Computed values

| crystal | space group | method | remark | heat of formation [eV/atom] |
|---|---|---|---|---|
| Re5In | Cmmm | HSE06 | doubtful: it includes the strain energy of another functional's geometry | 0.36 |